DFT results

ZrGeTeSe3 in Cmc2_1; r2SCAN with spin–orbit coupling (remark: The undoped crystal's own electrons and holes change the coefficient by 10 μV/K or more up to 10¹⁸ per cm³ at 600 K and up to 10¹⁹ at 900 K, and the second set's often at heavier doping and lower temperature too. Those values hang on the gap, and on giving electrons and holes the same relaxation time. r2SCAN usually makes a gap too narrow. HSE06 gives these bands a gap of 0.86 eV); undoped conductivity over relaxation time (c, 300 K): 5.2e-05 ×10¹⁸ per Ω m s; undoped conductivity over relaxation time (c, 600 K): 0.028 ×10¹⁸ per Ω m s; undoped conductivity over relaxation time (c, 900 K): 0.28 ×10¹⁸ per Ω m s
Pt2HfMgSb2 in I-42d; HSE06 with spin–orbit coupling; undoped Seebeck coefficient (300 K): -44 μV/K; undoped Seebeck coefficient (600 K): -8 μV/K; undoped Seebeck coefficient (900 K): 25 μV/K
Ni2AuGe4 in R-3m; DFT-r2SCAN; superconducting temperature at other mu star (0.10): 0.49 K; superconducting temperature at other mu star (0.16): 0.00 K
Al2AuAgTe4 in I-42m; r2SCAN and r2SCAN+rVV10; highest polar longitudinal frequency: 351 cm-1
CsCuUSe3 in Cmcm; r2SCAN+rVV10 and HSE06; strongest infrared line: 143 cm-1; strongest infrared line's intensity: 365 km/mol; total infrared intensity: 923 km/mol; highest polar longitudinal frequency: 228 cm-1
InGeIrO6 in P-31c, calculated at 300 K; DFT-r2SCAN; frequency below which heat is carried in 100 nm grains (50%): 89 cm-1; frequency below which heat is carried in 100 nm grains (90%): 195 cm-1
C3H3N3O2 in P2_1/c; r2SCAN+rVV10; mean on site force constant (C): 833 N/m; mean on site force constant (H): 227 N/m; mean on site force constant (O): 394 N/m; mean on site force constant (N): 795 N/m
Mo2RuSe4 in P-1, conduction-band electrons; r2SCAN with spin–orbit coupling (remark: The undoped crystal's own electrons and holes change the coefficient by 10 μV/K or more up to 10¹⁸ per cm³ at 600 K and up to 10¹⁹ at 900 K, and the second set's often at heavier doping and lower temperature too. Those values hang on the gap, and on giving electrons and holes the same relaxation time. r2SCAN usually makes a gap too narrow. HSE06 gives these bands a gap of 0.85 eV); Seebeck coefficient at 900 K (doping 1e+18 per cm³): -57 μV/K; Seebeck coefficient at 900 K (doping 1e+19 per cm³): -247 μV/K; Seebeck coefficient at 900 K (doping 1e+20 per cm³): -288 μV/K; Seebeck coefficient at 900 K (doping 1e+21 per cm³): -118 μV/K
SnGeS2 in Pmc2_1, calculated at 600 K; r2SCAN+rVV10; lattice thermal conductivity (a): 2.2 W/(m K); lattice thermal conductivity (b): 0.91 W/(m K); lattice thermal conductivity (c): 0.74 W/(m K)
RuMnBi2O8 in Cmmm; r2SCAN+U; mean phonon frequency: 312 cm-1; Debye temperature of the mean phonon frequency: 598 K; widest phonon gap: 36 cm-1; zero point energy: 57.9 meV/atom; isochoric specific heat at 298 K: 0.345 J/(g K)
Au2Zr in I4/mmm, Zr 3d photoelectron line, reference: zirconium, in space group 194; DFT-r2SCAN; binding energy from the Fermi level: 179.93 eV; binding energy shift: 1.13 eV; initial state part of the shift: 1.25 eV; screening part of the shift: -0.12 eV
Sc2Te3 in P-31c, p-type carriers; HSE06 with spin–orbit coupling; Seebeck coefficient at 600 K (doping 1e+18 per cm³): 408 μV/K; Seebeck coefficient at 600 K (doping 1e+19 per cm³): 256 μV/K; Seebeck coefficient at 600 K (doping 1e+20 per cm³): 103 μV/K